orthorhombic Na2LiAl2P3 [C222_1, No. 20] | HSE06 | calculated band gap: 1.5 eV
KNa4CuO3 [P4mm] | r²SCAN | calculated band gap: 2.0 eV
monoclinic NaLiAl2S4 [Pc, No. 7] | r2SCANh | calculated band gap: 5.1 eV
triclinic cadmium pyrosulfate (CdS2O7) [P-1, No. 2], start: r²SCAN | GW (G₀W₀@r2SCAN) | calculated band gap: 8.1 eV
tetragonal CsRe2P2 [I4/mmm, No. 139] | r²SCAN | calculated band gap: 0.0 eV
LiAuI2 [P3221] | HSE06 | calculated band gap: 3.8 eV
tetragonal CsCa2H5 [I4/mcm, No. 140] | r²SCAN | calculated band gap: 3.3 eV
hexagonal lanthanum tribromide [P6_3/m, No. 176] | r²SCAN | calculated band gap: 3.5 eV [lab value: band gap = 5.3 eV]